Task: estimate the rev-vdW-DF2 result for the Cl adatom on Si-terminated tetragonal WSi2(112) at an initial I coverage of 4.8 nm⁻² (1.24 nm² cell) (remark: the surface itself rearranges; the layer rearranges into a higher form than its reference, and a lower one may exist).
Answer: q_Bader(ads) -0.73 e, work-function difference between the surface with and without the adsorbate -0.12 eV and harmonic ν_max of the adsorbate 321 cm⁻¹

Task: estimate the rev-vdW-DF2 result for SiF2CH3 adsorbed on the Si/Ti termination of Ti5Si3(0001) (remark: the program warned about an electronic state).
Answer: q_Bader(ads) -0.74 e, adsorption-induced work function change at a coverage of one adsorbate per 1.44 nm² -0.14 eV and harmonic ν_max of the adsorbate 3031 cm⁻¹

Q: What does rev-vdW-DF2 give for Co(Me-amd)2 adsorbed on Si-terminated CoSi2(111) precovered with 16.1 Si per nm² (1.49 nm² cell, Me-amd: N,N'-dimethylacetamidinate)?
A: The q_Bader(ads) is -1.38 e, the work-function difference between the surface with and without the adsorbate is -1.63 eV and the harmonic ν_max of the adsorbate is 3070 cm⁻¹.

Q: What does rev-vdW-DF2 give for NO on Ru(0001) with 0.6 p-cymene nm⁻² preadsorbed (1.59 nm² cell, cymene: p-cymene)?
A: The q_Bader(ads) is -0.73 e, the work-function difference between the surface with and without the adsorbate is 0.19 eV and the harmonic ν_max of the adsorbate is 1354 cm⁻¹.

Q: What does r²SCAN+rVV10 give for ZrCl4 adsorbed on amorphous Si3N4 with 4.3 F and 4.3 NH per nm² (coverage 0.86 per nm², intact) (remark: one small patch, and a learned potential made the glass; the surface is metastable, as it has a lower form)?
A: The total Bader charge summed over the adsorbate atoms, net of nuclear charge is -0.05 e and the vacuum-level change caused by the adsorbate is 1.15 eV.

Task: estimate the rev-vdW-DF2 result for MoO2(acac)2 adsorbed on Mo(321) precovered with 5.4 CH3 per nm² (1.67 nm² cell, acac: acetylacetonate) (remark: the layer rearranges into a higher form than its reference, and a lower one may exist; the search may have missed a lower arrangement of the layer).
Answer: q_Bader(ads) -3.36 e, work-function difference between the surface with and without the adsorbate -0.12 eV and harmonic ν_max of the adsorbate 3097 cm⁻¹

Q: What does rev-vdW-DF2 give for incoming O atom adsorbed on Ir(211) with 9.1 CO per nm² already on the surface (1.09 nm² cell)?
A: The q_Bader(ads) is -0.71 e, the work-function difference between the surface with and without the adsorbate is 0.00 eV and the harmonic ν_max of the adsorbate is 592 cm⁻¹.

Task: estimate the rev-vdW-DF2 result for Ti(N(CH3)2)2Cl adsorbed on Si/Ti-terminated C54-TiSi2(131) (axes a < b < c).
Answer: q_Bader(ads) -0.10 e, adsorption-induced work function change at a coverage of one adsorbate per 1.11 nm² -0.29 eV and harmonic ν_max of the adsorbate 3018 cm⁻¹

Task: estimate the r²SCAN+rVV10 result for HNMe2 adsorbed on GaN(0001), with three Cl for every four top Ga atoms (coverage 0.95 per nm², intact) (remark: the slab has an unscreened polarization field).
Answer: total Bader charge summed over the adsorbate atoms, net of nuclear charge 0.02 e and vacuum-level change caused by the adsorbate -0.27 eV

Task: estimate the r²SCAN+rVV10 result for EtSH adsorbed on fluorinated wurtzite ZnO(0001), with 5.6 bridging F per nm² (coverage 0.92 per nm², intact) (remark: the slab has an unscreened polarization field; a bond of the surface opens).
Answer: total Bader charge summed over the adsorbate atoms, net of nuclear charge 0.16 e and vacuum-level change caused by the adsorbate -0.84 eV

Task: estimate the rev-vdW-DF2 result for CH3 on Al/Rh-terminated RhAl(110) with 4.0 preadsorbed Cl atoms/nm² (1.01 nm² cell).
Answer: q_Bader(ads) -0.36 e, work-function difference between the surface with and without the adsorbate 0.09 eV and harmonic ν_max of the adsorbate 3040 cm⁻¹

Task: estimate the rev-vdW-DF2 result for adsorbed C2H5 on θ-CuAl2(101) with mixed Al/Cu termination.
Answer: q_Bader(ads) -0.66 e, adsorption-induced work function change at a coverage of one adsorbate per 1.41 nm² -0.12 eV and harmonic ν_max of the adsorbate 2988 cm⁻¹

Task: estimate the rev-vdW-DF2 result for CH3CH(CH2)NC(CH3)NCH(CH3)CH3 adsorbed on the NiSi (010) facet terminated by nickel and silicon (b axis shortest, c axis longest).
Answer: q_Bader(ads) -1.53 e, adsorption-induced work function change at a coverage of one adsorbate per 1.73 nm² -1.04 eV and harmonic ν_max of the adsorbate 3128 cm⁻¹

Q: What does rev-vdW-DF2 give for adsorbed SiH3 on the mixed Ru/Si-terminated (110) surface of CsCl-type RuSi with a precoverage of 8.2 Si atoms per nm² (0.97 nm² cell) (remark: a pose with a barely broken bond is lower; an adsorbed state may be short-lived)?
A: The q_Bader(ads) is 0.13 e, the work-function difference between the surface with and without the adsorbate is -0.07 eV and the harmonic ν_max of the adsorbate is 2152 cm⁻¹.

Task: estimate the r²SCAN+rVV10 result for SiMe4 adsorbed on hydroxylated monoclinic HfO2(001), with 7.6 bridging OH per nm² (coverage 0.95 per nm², intact).
Answer: total Bader charge summed over the adsorbate atoms, net of nuclear charge 0.00 e and vacuum-level change caused by the adsorbate -0.13 eV

Q: What does rev-vdW-DF2 give for AlI3_ad on the Al3Sc(111) facet terminated by both Al and Sc and already bearing N(CH3)2 at a surface density of 4.3 nm⁻² (1.16 nm² cell) (remark: an adsorbed state may be short-lived)?
A: The q_Bader(ads) is -0.20 e, the work-function difference between the surface with and without the adsorbate is 0.56 eV and the harmonic ν_max of the adsorbate is 375 cm⁻¹.

Q: What does rev-vdW-DF2 give for atomic Cl adsorbed on Si-terminated MnP-type RhSi(011) (axes b < a < c) precovered with 12.6 Si per nm² (1.58 nm² cell) (remark: the surface itself rearranges; the search may have missed a lower arrangement of the layer)?
A: The q_Bader(ads) is -0.75 e, the work-function difference between the surface with and without the adsorbate is 0.17 eV and the harmonic ν_max of the adsorbate is 318 cm⁻¹.

Q: What does rev-vdW-DF2 give for Ru(chd) adsorbed on Al/Ru-terminated RuAl(110) (chd: 1,3-cyclohexadiene)?
A: The q_Bader(ads) is -0.38 e, the adsorption-induced work function change at a coverage of one adsorbate per 1.01 nm² is -0.69 eV and the harmonic ν_max of the adsorbate is 3094 cm⁻¹.

Q: What does rev-vdW-DF2 give for SiH3SiH2 adsorbed on Si-terminated IrSi(011) (axes b < a < c) with 10.2 F per nm² adsorbed beforehand (1.57 nm² cell) (remark: the surface itself rearranges; the layer rearranges into a lower form than its reference; an adsorbed state may be short-lived; the layer has a lower arrangement that the search missed; the search may have missed a lower arrangement of the layer; may include a further rebuilding of the surface)?
A: The q_Bader(ads) is 0.79 e, the work-function difference between the surface with and without the adsorbate is -0.47 eV and the harmonic ν_max of the adsorbate is 2205 cm⁻¹.

Task: estimate the rev-vdW-DF2 result for SiH4 adsorbed on the Si-terminated (110) face of Mo3Si after preadsorption of 3.0 CO species per nm² (1.35 nm² cell).
Answer: q_Bader(ads) -0.31 e, work-function difference between the surface with and without the adsorbate -0.06 eV and harmonic ν_max of the adsorbate 2100 cm⁻¹

Task: estimate the r²SCAN+rVV10 result for SiMe2(NMe2)2 adsorbed on fluorinated anatase TiO2(101), with 5.2 terminal F and 5.2 bridging F per nm² (coverage 0.86 per nm², intact) (remark: the gap nearly closes, so it's sensitive to the cell and method).
Answer: total Bader charge summed over the adsorbate atoms, net of nuclear charge 0.68 e, vacuum-level change caused by the adsorbate -2.19 eV and absolute Hirshfeld spin moment of the adsorbate 0.63 μ_B

Task: estimate the rev-vdW-DF2 result for H adatom added to Al/Co-terminated CoAl(110) precovered with H at 6.6 nm⁻² (0.91 nm² cell).
Answer: q_Bader(ads) -0.41 e, work-function difference between the surface with and without the adsorbate -0.04 eV and harmonic ν_max of the adsorbate 1127 cm⁻¹

Task: estimate the rev-vdW-DF2 result for adsorbed SiHI2 on Sc–Si-terminated ScSi(010) (lattice constants ordered c < a < b) (remark: some starts fell apart, so it may be short-lived).
Answer: q_Bader(ads) -1.02 e, adsorption-induced work function change at a coverage of one adsorbate per 1.16 nm² 0.77 eV and harmonic ν_max of the adsorbate 1989 cm⁻¹